Computed values

When tetragonal Sc2ZnAl2 (100) in P4/mbm (9.8 Å thick layer) is calculated with r2SCAN, the average nearest-neighbor distance is 2.695 Å, the film thickness (nucleus to nucleus) is 8.801 Å and the minimum interatomic distance is 2.522 Å. When orthorhombic La3NiSi3 (010) in Imm2 (6.5 Å thick layer) is calculated with r2SCAN, the average nearest-neighbor distance is 2.662 Å, the film thickness (nucleus to nucleus) is 4.475 Å and the minimum interatomic distance is 2.281 Å.